At the SevenNet-0 (machine-learned potential) level, a (100)-oriented surface of orthorhombic MnO$_3$Y (Pnma, No. 62) (8.4 Å thick film) shows a surface energy σ of 0.99 J m-2.
At the LDA level, Mo$_3$S$_2$Se$_3$Te$_3$W (Pm, No. 6) shows an electron band mass of 0.72 m_e.